Calculated properties

4H-SiC in P63mc, No. 186, vanadium at the Si position next to the Si vacancy, 4H polytype, charge -2, spin 1/2, on the hexagonal site of Si and the quasi-cubic site of Si, about C1 symmetry, nucleus: C with 4 Si at 1.88 to 1.91 Å, 2.93 Å from the atom with the most spin
functional: DD-PBE0 on HSE06 geometries
remark: the ground state is unsure
isotropic HFCC for ¹³C: 11.7 MHz
¹³C anisotropic hyperfine parameter b (A∥ = a + 2b): 5.76 MHz
N↑ − N↓ in the atom's Voronoi cell: 0.048 electrons

C in Fd-3m, O on C's site next to Sn on C's site, charge +1, spin 1/2, about Cs symmetry, nucleus: C with 4 C at 1.53 to 1.55 Å, 2.32 Å from the atom with the most spin, mean of 2 alike
functional: DD-PBE0 on HSE06 geometries
isotropic HFCC for ¹³C: 38.1 MHz
¹³C anisotropic hyperfine parameter b (A∥ = a + 2b): 5.46 MHz
N↑ − N↓ in the atom's Voronoi cell: 0.043 electrons